Compound  Space group  Case  Method  Result
2H-WS2  P6_3/mmc, hexagonal  H(i)-H(i) pair, 2H polytype, at the measured lattice, charge 0, C2h symmetry  RPBE  H–H bond length at the defect 0.754 Å
sinoite (Si2N2O)  -  H(i)-H(i) pair, Cs-symmetric defect, net charge 0  RPBE at r²SCAN's lattice  H–H bond length at the defect 0.734 Å
alpha-Al2O3  R-3c  interstitial H next to interstitial H, charge 0, Ci symmetry  r2SCAN  H–H bond length at the defect 0.712 Å; total magnetic moment (spin contribution) 0 μB
zinc blende SiGe  F-43m, cubic  H(i)-H(i) pair, an ordered alloy, charge 0, C2v symmetry  HSE06 at r²SCAN's lattice  H-H bond distance at the defect in a 64-site cell with one k-point 0.766 Å
2H-WSe2  -  H(i)-H(i) pair, 2H polytype, at the measured lattice, charge 0, Ci but nearly C2h symmetry  PBEsol  H–H bond length at the defect 0.778 Å
tetragonal HfSiO4  I4_1/amd, tetragonal  H(i)-H(i) pair, defect charge 0, C2 point symmetry  PBEsol at r²SCAN's lattice  H–H bond length at the defect 0.759 Å
h-BN  P6_3/mmc, hexagonal  H(i)-H(i) pair, at the measured lattice, charge 0, nearly C2h symmetry  RPBE  H–H bond length at the defect 0.736 Å